First-principles data

Crystal; Symmetry; Case; Theory; Surface energy [J/m2]
Fe2TeO6; P42/mnm; (110) surface; r2SCAN; 1.00
(10-1) monoclinic NaBa3O2 surface; P21/m; -; r2SCAN; 0.18